## monoclinic Ag₂Ni₃VO₈ (#9)
PBE+U results
a: 6.340 Å
b-axis length: 10.56 Å
c-axis length: 9.298 Å
β angle of the conventional unit cell: 90.30 °